First-principles data

Q: What does rev-vdW-DF2 give for O in place of one Ir atom in the top plane of the Ir(111) surface (O relaxes off the site)?
A: The height of the oxygen atom over the uppermost atoms of the pristine surface is 1.13 Å, the off-site displacement of O is 2.00 Å, the shortest d(O–Ir) is 1.93 Å, the Bader effective charge of O is -0.69 e and the maximum displacement of the host atoms is 0.11 Å.

Q: What does rev-vdW-DF2 give for subsurface interstitial O under the stepped Ru(10-15) surface (1.0 O atoms/nm², most stable site up to 2.15 Å deep)?
A: The height of the oxygen atom over the uppermost atoms of the pristine surface is -1.27 Å, the shortest d(O–Ru) is 1.94 Å and the Bader effective charge of O is -0.94 e.

Q: What does rev-vdW-DF2 give for O in place of one Si atom in the top plane of the Mo/Si-terminated tetragonal MoSi2(110) surface (oxygen relaxes away from the ideal site)?
A: The height of the oxygen atom over the uppermost atoms of the pristine surface is 0.72 Å, the off-site displacement of O is 1.65 Å, the shortest d(O–Si) is 1.66 Å, the Bader effective charge of O is -1.38 e and the maximum displacement of the host atoms is 0.30 Å.

Q: What does rev-vdW-DF2 give for subsurface interstitial O under the Si-terminated tetragonal WSi2(112) surface (1.2 O atoms/nm², most stable site 2.15 to 4.3 Å deep)?
A: The height of the oxygen atom over the uppermost atoms of the pristine surface is -3.51 Å, the shortest d(O–Si) is 1.81 Å, the shortest d(O–W) is 2.03 Å and the Bader effective charge of O is -1.58 e.

Task: estimate the rev-vdW-DF2 result for substitutional O on one Si site 3.0 Å below the Si-terminated NiSi2(111) surface (oxygen relaxes away from the ideal site).
Answer: height of the oxygen atom over the uppermost atoms of the pristine surface -3.75 Å, off-site displacement of O 1.12 Å, shortest d(O–Si) 1.65 Å, shortest d(O–Ni) 2.07 Å, Bader effective charge of O -1.34 e and maximum displacement of the host atoms 0.16 Å

Q: What does rev-vdW-DF2 give for O in place of one Ir atom 0.6 Å below the Si-terminated IrSi(011) surface (axes b < a < c, O relaxes off the site)?
A: The height of the oxygen atom over the uppermost atoms of the pristine surface is 0.89 Å, the off-site displacement of O is 1.63 Å, the shortest d(O–Si) is 1.72 Å, the Bader effective charge of O is -1.55 e and the maximum displacement of the host atoms is 0.96 Å.

Task: estimate the rev-vdW-DF2 result for O in place of one Si atom in the top plane of the Ru/Si-terminated CsCl-type RuSi(110) surface (oxygen relaxes away from the ideal site) (remark: metastable, as the impurity lies lower away from the site).
Answer: height of the oxygen atom over the uppermost atoms of the pristine surface 0.63 Å, off-site displacement of O 1.74 Å, shortest d(O–Si) 1.66 Å, Bader effective charge of O -1.30 e and maximum displacement of the host atoms 0.33 Å

Task: estimate the rev-vdW-DF2 result for O_ad on the (100) face of Cu (oxygen in the energetically favored site, area density 1.7 nm⁻²).
Answer: height of the oxygen atom over the uppermost atoms of the pristine surface 0.87 Å, shortest d(O–Cu) 1.99 Å and Bader effective charge of O -0.99 e